Computed values

According to r2SCAN meta-GGA, CsRbSn2Br6 (space group P4/mmm) (+3% biaxial strain in the (100) plane) (remark: doubtful) has an E$_{strain}$ of 10.69 meV per atom.
At the revPBE+D3(BJ) level, AuCuSn$_{2}$ (space group P$\bar{3}$m1, no. 164) ([1$\bar{1}$00] axis strained uniaxially by +1.5%) shows an E$_{strain}$ of 0.330 meV per atom and an applied uniaxial stress (σ > 0 for tension) of 0.556 GPa.
According to DFT (PBE), a sheet of TiSe$_{2}$ (titanium diselenide) (biaxial strain ε$_{∥}$ = +2%) has an E$_{strain}$ of 4.684 meV per atom and an average in-plane stress σ$_{2D}$ (+ tensile, − compressive) of 1.392 N/m.
At the r2SCAN meta-GGA level, Hf$_{3}$Nb$_{2}$O$_{10}$ (space group I4/mmm, no. 139) (ε$_{biax}$ = -2.4% in the (001) plane) (remark: doubtful: two programs disagree under PBEsol) shows an E$_{strain}$ of 26.52 meV per atom.